Calculated properties

compound	case	lab value	functional	remark	result
4H-SiC(0001) covered by K	-	-	DFT (r2SCAN)	-	interfacial energy γ 2.63 J m-2
Pnma NiSi(111) on R-3m KPrS2(10-14)	-	-	r2SCAN+rVV10	-	shortest nearest-neighbor distance across the interface 2.18 Å; interface dipole barrier 1.18 eV
rhombohedral YOF(0001) covered by orthorhombic Au2O3(100)	-	-	r2SCAN+rVV10	-	ideal work of separation 0.39 J m-2; shortest nearest-neighbor distance across the interface 2.58 Å; interface dipole barrier 0.23 eV
interface of GaN with Ga0.5625Al0.4375N (substrate: GaN(10−10))	-	-	HSE06 with spin–orbit coupling	-	ΔE_c (Ga0.5625Al0.4375N relative to GaN) 0.424 eV; computed band gap of GaN 3.222 eV; computed band gap of Ga0.5625Al0.4375N 3.911 eV
Si(111) covered by TiCr2	-	-	DFT (r2SCAN)	-	interfacial energy γ 0.08 J m-2
P41212 SiO2(001) on Fm-3m TiN(100)	-	-	r2SCAN+rVV10	this method missed its lab check	film material's bulk static relative permittivity normal to the interface 3.85; clamped-ion bulk permittivity of the film material in the film thickness direction 2.24
amorphous Y0.9La0.1O1.5/GaN insulator-semiconductor interface	-	-	r2SCAN with hybrid band edges	a learned potential made the glass	ΔE_v (GaN relative to Y0.9La0.1O1.5) 1.00 eV
AlB2-type YSi2(10-10) contact on rock-salt MgO(100)	-	-	r2SCAN+rVV10 with HSE06 band edges	this method failed a lab check: a barrier's change between two metals on one substrate	n-type barrier height 3.51 eV; p-type barrier height 3.19 eV
Pm-3n Mo3Ga(110) on F-43m ZnSe(110)	-	-	r2SCAN+rVV10	this method failed a lab check: work of separation	ideal work of separation 2.29 J m-2
selenium replacing silicon at the interface between Sc3Si5(11-20) and Si(001)	at a coverage of 1.12 × 10¹⁴ atoms cm⁻²	-	DFT (r2SCAN)	an idealized interface; this method failed its lab check	energy with respect to the main interfacial site when replacing Si in the silicon interior 2.90 eV; relative energy (Si site in the 7th atomic layer of Si vs. main interface site) 2.90 eV; energy for Si-site substitution in the third atomic layer of Si with respect to the main interfacial site 2.60 eV; energy on the substitutional site in the first atomic layer of Si relative to the main interface site 1.61 eV; energy difference ΔE for Si-site substitution in the first Sc3Si5 atomic layer, measured from the main interface site 0.52 eV; ΔE_site (Si-substitutional, at interface, main interface site = 0) 0.23 eV
4H-SiC(0001) covered by ZrW2	-	-	DFT (r2SCAN)	-	interfacial energy γ 0.60 J m-2
Si(110) covered by Ta	-	Ta on Si: Schottky barrier for electrons 0.59 eV (n-type Si, contact is silicide formed by reaction of the metal)	r2SCAN with HSE06 band edges	-	n-type barrier height 0.46 eV; p-type barrier height 0.66 eV
Te in place of Si at the interface of Ti5Si3(10-11) on Si(001)	1.69×10¹⁴ per cm²	-	DFT (r2SCAN)	the contact is strongly strained; a lone dopant may differ; an idealized interface; this method failed its lab check	ΔE (substituting for Si in bulk Ti5Si3, relative to the main interface site) 0.38 eV
Si(100) covered by Hf5Si3, with segregated Ca	-	-	r2SCAN with HSE06 band edges	this method failed its lab check	n-type barrier height 0.24 eV; p-type barrier height 0.88 eV
AlAs(001) covered by VIr3	-	-	DFT (r2SCAN)	-	interfacial energy γ 0.80 J m-2
Fm-3m ScSb(100) on P4/nmm LaCuOSe(102)	-	-	r2SCAN+rVV10 with HSE06 band edges	this method failed a lab check: a barrier's change between two metals on one substrate	n-type barrier height 1.63 eV; p-type barrier height 1.00 eV
Sb on AlGaN2(000-1)	-	-	DFT (r2SCAN)	-	interfacial energy γ 1.97 J m-2
copper interstitial at the interface between In0.5Al0.5P and the In0.5Ga0.5P(001) substrate	at a coverage of 0.78 × 10¹⁴ atoms cm⁻²	-	DFT (r2SCAN)	-	energy of segregation to the interface from within In0.5Ga0.5P -0.17 eV; energy of segregation to the interface from within In0.5Al0.5P 0.01 eV
interface of Al0.9375In0.0625Sb with In0.75Al0.25As0.9375Sb0.0625 (substrate: In0.875Ga0.125As(001))	-	-	HSE06 with spin–orbit coupling	-	ΔE_c (In0.75Al0.25As0.9375Sb0.0625 relative to Al0.9375In0.0625Sb) -0.962 eV; ΔE_v (Al0.9375In0.0625Sb relative to In0.75Al0.25As0.9375Sb0.0625) 0.385 eV; computed band gap of Al0.9375In0.0625Sb 1.280 eV; computed band gap of In0.75Al0.25As0.9375Sb0.0625 0.703 eV
ZrSe2 monolayer/Sn(101)	-	-	r2SCAN+rVV10 with HSE06 band edges	this method failed a lab check: a barrier's change between two contacts, against spectra	n-type barrier height 0.245 eV; p-type barrier height 0.798 eV
rhombohedral NaHoS2(10-14) covered by SiO2(001) (P41212)	-	-	r2SCAN+rVV10	-	ideal work of separation 0.89 J m-2; shortest nearest-neighbor distance across the interface 2.13 Å; interface dipole barrier 2.05 eV
KBr(110)/Li(110) interface	-	-	r2SCAN+rVV10	this method failed a lab check: a work of adhesion's change between two substrates	ideal work of separation 0.34 J m-2; W_adh (upper limit 2 × metal surface energy) 0.34 J m-2; θ_c 112 degrees
Pm-3m ScAl3(100) on F-43m SiC(110)	-	-	r2SCAN+rVV10 with HSE06 band edges	this method failed a lab check: a barrier's change between two metals on one substrate	n-type barrier height 0.51 eV; p-type barrier height 1.72 eV
monoclinic Ta2O5(100) covered by rhombohedral IrF3(01-12)	-	-	r2SCAN+rVV10	-	ideal work of separation 1.55 J m-2; shortest nearest-neighbor distance across the interface 1.99 Å; interface dipole barrier 1.45 eV